First-principles data

Compound  Symmetry  measured  Theory  Remark  ΔEf [eV per atom]
FeMnO₂ (iron manganese oxide)  #12  -  PBEsol  doubtful  -1.1
W₃MoS₄Se₄  #6  -  r2SCAN+rVV10  doubtful: it includes the strain energy of another functional's geometry  -0.8
Pb₂BiTaO₆ (lead bismuth tantalum oxide)  #25  -  LAK  doubtful: it includes the strain energy of another functional's geometry  -2.0
InSe (indium monoselenide)  #140  InSe (rhombohedral, R3m): formation enthalpy = -118 kJ/mol (298 K)  LAK  -  -0.6